Simulation summary

formula & symmetry & system & method & κ$_{L}$ [W/m·K] & isotopically pure lattice thermal conductivity [W/m·K] & phonon thermal conductivity κ$_{ph}$ in grains of size 100 nm [W/m·K] & lattice contribution to the thermal diffusivity [mm²/s] & C$_{V}$ [MJ/(m³ K)] & heat-capacity-weighted anharmonic linewidth-to-frequency ratio in percent \\
\hline
Cu2HgGeSe2S2 & Fmm2 & at 300 K & r2SCAN meta-GGA & 1.4 & 1.4 & 0.94 & 0.78 & 1.80 & 4.1 \\